crystal, space group, system, theory, remark, result
HfZr2TiO8, P-42m, "neutral Ti interstitial, 24-atom cell, from the pure elements", rSCAN, doubtful: it includes the strain energy of another functional's geometry, E_form 1.77 eV
cubic perovskite BaRuO3, Pm-3m, "Pb-for-Ba substitution (Pb_{Ba}), 1 in every 7 substituted", GGA-PBEsol, -, "a 3.970 Å; ⟨d_NN⟩ (dopant site, 12-fold coordination) 2.786 Å; relative variation of the volume per atom -0.436 %"
WMoS3Se, P3m1, "Fe substituting for Mo, 1 in 4", PBE0, -, computed widest DOS gap near the Fermi level E_F 0.736 eV; computed energy gap between occupied and unoccupied states 0.736 eV; net spin magnetic moment per cell 2 μ_B; largest local magnetic moment (spin contribution) 2.990 μ_B
SiGe, Pmma, "neutral Si vacancy (V_{Si}), 32-site supercell, μ_Si at the Si-rich limit", GGA-PBEsol, -, E_form 3.14 eV
AlGa5As6 (010), Cm, 18.3 Å thick layer, r²SCAN, doubtful: it includes the strain energy of another functional's geometry, γ_surf 0.72 J m-2
MnReGe2, P21, -, SevenNet-l3i5 (machine-learned potential), -, volume 14.5 Å^3/atom
Ga7As4Sb3, R3, -, GGA-PBEsol, doubtful: it includes the strain energy of another functional's geometry, formation energy -0.20 eV/atom
CoNiB2 (010), Amm2, 5.7 Å thick layer, GGA-PBE, -, E_vac − E_F 4.84 eV
ZrTiO4 (100), I-4m2, 7.8 Å thick layer, GGA-PBE, -, ionization energy 6.80 eV
AuAg5, P-3m1, "neutral Ag self-interstitial (Ag_{i}), 24-site supercell, μ_Au at the Au-rich limit", GGA-PBE, doubtful: it includes the strain energy of another functional's geometry, E_form 6.30 eV
PtNi3Ge2Si2, Pm, -, GGA-PBE, -, a 5.423 Å; b 3.471 Å; length of lattice vector c 5.860 Å
baddeleyite-type NbNO (001), -, 10.3 Å thick layer, MACE-MPA-0 (machine-learned potential), -, γ_surf 1.15 J m-2